Computed values

InZnPd4Sc2 (R-3m, no. 166), substitutional magnesium impurity at the scandium site, 1 out of 8 by DFT-PBEsol → substitution energy 0.7 eV
AlCu4Ti3 (Pmm2, no. 25), substitutional germanium impurity at the aluminum site, 1 out of 4 by DFT-r2SCAN → substitution energy 0.1 eV
In2PtMg6 (P31m, no. 157), substitutional gallium impurity at the indium site, 1 out of 12 by DFT-PBEsol → substitution energy 0.0 eV
CaNi4O8 (R-3m), Au substituting for Ni (site 1 of 2), 1 in 8 by DFT-PBEsol → substitution energy 3.8 eV
metacinnabar (mercury sulfide), substitutional cobalt impurity at the mercury site, 1 out of 16 by vdW-DF-cx (remark: doubtful: it includes the strain energy of another functional's geometry) → substitution energy 0.6 eV
ordered In0.5Ga0.5P (P-4m2, no. 115), substitutional tin impurity at the gallium site (site 3 of 3), 1 out of 8 by DFT-PBEsol → substitution energy 1.4 eV
Zr3TiSeTe7 (P3m1), I substituting for Te (site 6 of 7), 1 in 21 by MS0 (remark: doubtful: it includes the strain energy of another functional's geometry) → substitution energy -0.3 eV
face-centered cubic platinum, substitutional iron dopant, 1 out of 27 by rev-vdW-DF2 (remark: doubtful: it includes the strain energy of another functional's geometry) → substitution energy -0.9 eV
Ga7AlTe4Se4 (P3m1), Si substituting for Ga (site 5 of 7), 1 in 21 by MS1 (remark: doubtful: it includes the strain energy of another functional's geometry) → substitution energy 1.6 eV
HfMnPd6 (P4/mmm), Li substituting for Pd (next to 4 Hf and 8 Pd), 1 in 24 by DFT-r2SCAN → substitution energy 0.3 eV
GaMnGe (P4/nmm, no. 129), substitutional zirconium impurity at the manganese site, 1 out of 8 by MACE-MPA-0 (machine-learned potential) → substitution energy -0.1 eV
Sn2GeS2Se4 (C2/m, no. 12), substitutional bismuth impurity at the tin site, 1 out of 6 by r2SCAN+D3(BJ)-ATM → substitution energy 1.3 eV
HfTa2Cr8Al (P3m1), Zr substituting for Ta (next to 12 Cr, 3 Hf and 1 Ta), 1 in 6 by DFT-r2SCAN → substitution energy 0.6 eV
Cd2Hg3Zn3Te8 (P-4), Sb substituting for Zn (site 2 of 2), 1 in 6 by PET-OMAD-S (machine-learned potential) → substitution energy 1.8 eV
α-nickel molybdate, substitutional tantalum impurity at the nickel site (site 1 of 2), 1 out of 4 by DFT-PBEsol (remark: doubtful) → substitution energy -4.0 eV
YIrGa (Pnma), Sc substituting for Y, 1 in 8 by DFT-HSE06 → substitution energy 0.1 eV
AgCu3Al6 (P3m1), Hg substituting for Al (site 2 of 6), 1 in 18 by DFT-HSE06 → substitution energy 0.2 eV
ZrNi2Al5 (I4/mmm), W substituting for Zr, 1 in 5 by DFT-HSE06 → substitution energy 2.2 eV
Cu3AgSr2P4 (C222, no. 21), substitutional nickel impurity at the copper site (5-fold site), 1 out of 9 by r2SCAN+rVV10 → substitution energy -0.8 eV
NaMgSb (P4/nmm), Ca substituting for Mg, 1 in 16 by DFT-r2SCAN → substitution energy -0.4 eV
Sn4ZrHf2Au4 (Fmm2, no. 42), substitutional bismuth impurity at the tin site (site 1 of 2), 1 out of 12 by r2SCAN+D3(BJ) → substitution energy 1.1 eV
AlCuPt2 (P4/mmm, no. 123), substitutional rhodium impurity at the platinum site, 1 out of 16 by GAM → substitution energy 0.2 eV
WC-type tantalum nitride, substitutional boron impurity at the nitrogen site, 1 out of 18 by DFT-r2SCAN → substitution energy 3.3 eV
Sr2Pt4Zn3Ga (C222), Al substituting for Zn (4-fold site), 1 in 9 by PET-OMAD-S (machine-learned potential) → substitution energy -0.7 eV
Zn5Y2Si (P2_1/m, no. 11), substitutional copper impurity at the zinc site (3-fold site), 1 out of 20 by DFT (LDA) (remark: doubtful: it includes the strain energy of another functional's geometry) → substitution energy 0.2 eV
La2Pt4PdGa3 (C222), Ge substituting for Ga (8-fold site), 1 in 9 by DFT-PBEsol (remark: doubtful: it relaxed to a cell whose proportions differ from the given one's by over 8%) → substitution energy 0.1 eV
Cu6Ag (R-3, no. 148), substitutional indium impurity at the silver site, 1 out of 4 by DFT-PBEsol → substitution energy -0.2 eV
Ta10Ge5Si (F222), Zr substituting for Ta (4-fold site), 1 in 20 by DFT-HSE06 → substitution energy -0.3 eV
KAs4O6Br (P6/mmm, no. 191), substitutional cadmium impurity at the arsenic site, 1 out of 12 by SCAN (remark: doubtful: it includes the strain energy of another functional's geometry) → substitution energy 2.4 eV
CrCu2S4, substitutional gold impurity at the copper site in a sheet, 1 out of 8 by DFT-HSE06 → substitution energy 1.1 eV
RhAgCaH6 (F-43m, no. 216), substitutional manganese impurity at the rhodium site, 1 out of 4 by WC (remark: doubtful: it includes the strain energy of another functional's geometry) → substitution energy 2.2 eV
Ba2OFAt (C2/m, no. 12), substitutional lanthanum impurity at the barium site (5-fold site), 1 out of 12 by DFT-HSE06 (remark: doubtful: it includes the strain energy of another functional's geometry) → substitution energy 0.0 eV